Simulation summary

DFT-r2SCAN run on BiS3Cl3 (P-3) finished: shear modulus = 2 GPa, Young's modulus = 5 GPa
DFT-r2SCAN run on ThSiSe (P21/m) finished: shear modulus = 53 GPa, Young's modulus = 133 GPa
DFT-r2SCAN run on HfBe2C2 (P-3m1) finished: shear modulus = 216 GPa, Young's modulus = 490 GPa
DFT-PBEsol run on LiCuO (I4/mmm) finished: shear modulus = 35 GPa, Young's modulus = 91 GPa